DFT results

1. NiIrCuSn (F-43m): r2SCAN volume per atom 14 Å3/atom